an independent-particle absorption spectrum (r2SCAN+rVV10, shifted to HSE06's gap) gives Li2TiBr6 [P-31m] (gap: HSE06, wavelength: 589, thickness: 500) a calculated absorption onset relative to the band gap of 0.03 eV, a difference in optical absorption threshold between polarizations of 0.12 eV, an abs. coeff. (589 nm) of 0.00 per μm, a theoretical maximum solar cell efficiency for a film 500 nm thick of 10.0 %, a refractive index at 589 nm of 2.40 and a birefringence (λ = 589 nm) of 0.014.
r2SCAN+rVV10 predicts that K1 Sc1 Te2 [No. 166] (gap: own, wavelength: 589, thickness: 500) has a calculated absorption onset relative to the band gap of 0.53 eV, a calculated Kane energy at the minimum direct band gap of 1.94 eV, a difference in optical absorption threshold between polarizations of 0.50 eV, an abs. coeff. (589 nm) of 15.78 per μm, a theoretical maximum solar cell efficiency for a film 500 nm thick of 17.8 % and a refractive index at 589 nm of 3.44.
an independent-particle absorption spectrum (r2SCAN, shifted to r2SCAN+rVV10's gap) gives Ba2Ca2P2O [I4/mmm] a calculated absorption onset relative to the band gap of 0.04 eV.
an independent-particle absorption spectrum (r2SCAN, shifted to G0W0's gap) predicts that antifluorite K2O [Fm-3m] (gap: G0W0, wavelength: 589, thickness: 500) has a calculated absorption onset relative to the band gap of 0.46 eV, a refractive index at 589 nm of 1.71 and a birefringence (λ = 589 nm) of 0.000.
an independent-particle absorption spectrum (r2SCAN+rVV10, shifted to HSE06's gap) predicts that InAl2P3 [Imm2] (gap: HSE06, wavelength: 589, thickness: 500) has a calculated absorption onset relative to the band gap of 1.01 eV, a difference in optical absorption threshold between polarizations of 0.15 eV, an abs. coeff. (589 nm) of 0.00 per μm, a theoretical maximum solar cell efficiency for a film 500 nm thick of 2.2 %, a refractive index at 589 nm of 3.02 and a birefringence (λ = 589 nm) of 0.033.
an independent-particle absorption spectrum (r2SCAN, shifted to HSE06's gap) predicts that elpasolite LuKCs₂F₆ (gap: HSE06, wavelength: 589, thickness: 500) has a calculated absorption onset relative to the band gap of 0.28 eV and a difference in optical absorption threshold between polarizations of 0.00 eV.
r2SCAN+rVV10 predicts that As2 Cs1 Cu3 K2 [No. 166] (gap: own, wavelength: 589, thickness: 500) has a calculated absorption onset relative to the band gap of 0.06 eV, a calculated Kane energy at the minimum direct band gap of 2.04 eV, a refractive index at 589 nm of 3.26 and a birefringence (λ = 589 nm) of 0.167.
an independent-particle absorption spectrum (r2SCAN, shifted to HSE06's gap) predicts that As1 Hg1 S3 [No. 2] (gap: HSE06, wavelength: 589, thickness: 500) has a calculated absorption onset relative to the band gap of 0.48 eV, a refractive index at 589 nm of 3.12 and a birefringence (λ = 589 nm) of 0.217.
an independent-particle absorption spectrum (r2SCAN, shifted to HSE06's gap) predicts that Ba1 La1 O9 Rb1 Ti3 [No. 8] (gap: HSE06, wavelength: 1550, thickness: 500) has a calculated absorption onset relative to the band gap of 0.82 eV, a refractive index at 1550 nm of 2.23 and a birefringence (λ = 1550 nm) of 0.053.
an independent-particle absorption spectrum (r2SCAN, shifted to HSE06's gap) predicts that Ag1 La1 Se2 [No. 14] (gap: HSE06, wavelength: 589, thickness: 500) has a calculated absorption onset relative to the band gap of 0.08 eV, a difference in optical absorption threshold between polarizations of 0.67 eV, an abs. coeff. (589 nm) of 2.50 per μm, a theoretical maximum solar cell efficiency for a film 500 nm thick of 23.5 %, a refractive index at 589 nm of 3.24 and a birefringence (λ = 589 nm) of 0.163.
an independent-particle absorption spectrum (r2SCAN+rVV10, shifted to G0W0's gap) gives Br2 Cl1 Cs1 Ge1 [No. 63] (gap: G0W0, wavelength: 589, thickness: 500) a calculated absorption onset relative to the band gap of 0.21 eV, a refractive index at 589 nm of 2.09 and a birefringence (λ = 589 nm) of 0.084.
an independent-particle absorption spectrum (r2SCAN, shifted to HSE06's gap) predicts that Li3 S2 [No. 14] (gap: HSE06, wavelength: 330, thickness: 500) has a calculated absorption onset relative to the band gap of 0.67 eV, a refractive index at 330 nm of 2.33 and a birefringence (λ = 330 nm) of 0.290.
an independent-particle absorption spectrum (r2SCAN+rVV10, shifted to HSE06's gap) predicts that potassium azide [No. 12] (gap: HSE06, wavelength: 589, thickness: 500) has a calculated absorption onset relative to the band gap of 0.11 eV, a difference in optical absorption threshold between polarizations of 0.49 eV, an abs. coeff. (589 nm) of 0.00 per μm, a theoretical maximum solar cell efficiency for a film 500 nm thick of 0.0 %, a refractive index at 589 nm of 1.79 and a birefringence (λ = 589 nm) of 0.853. In experiments on KN3 (I4/mcm), the size of the birefringence is 0.14 (at 589 nm, approximate value).
an independent-particle absorption spectrum (r2SCAN, shifted to G0W0's gap) gives As2O5 [P212121] (gap: G0W0, wavelength: 230, thickness: 500) a calculated absorption onset relative to the band gap of 0.86 eV, a refractive index at 230 nm of 1.98 and a birefringence (λ = 230 nm) of 0.010.
an independent-particle absorption spectrum (r2SCAN+rVV10, shifted to HSE06's gap) gives In1 Rb1 S6 Si2 [No. 140] (gap: HSE06, wavelength: 589, thickness: 500) a calculated absorption onset relative to the band gap of 0.50 eV, a refractive index at 589 nm of 2.08 and a birefringence (λ = 589 nm) of 0.223.
an independent-particle absorption spectrum (r2SCAN, shifted to HSE06's gap) gives Ag1 Ba1 P1 [No. 194] (gap: HSE06, wavelength: 589, thickness: 500) a calculated absorption onset relative to the band gap of 0.07 eV, a difference in optical absorption threshold between polarizations of 1.06 eV, an abs. coeff. (589 nm) of 12.92 per μm and a theoretical maximum solar cell efficiency for a film 500 nm thick of 27.9 %.